Within r²SCAN+D3(BJ), potassium substituting for barium (K_Ba) (10-fold site) in tetragonal Ba₃VO₅ [I4/mcm] (1 in 12) is found to have a substitutional energy of 1.4 eV.
Nitrogen substituting for oxygen (NO) (next to 1 P) in serrabrancaite (H₂MnPO₅) (1 in 20) was studied in hybrid DFT (HSE06) (remark: not the ground state), where its substitutional energy equals 5.4 eV.
Cobalt substituting for ruthenium (CoRu) (site 2 of 2) in tetragonal NbRu₃ [I4/mmm] (1 in 24) was studied in DFT (r2SCAN), where its substitutional energy equals 0.3 eV.
Within MACE-MPA-0 (machine-learned potential), S substituting for P in TaRhP [Pnma] (1 in 8) is found to have a substitutional energy of 1.3 eV.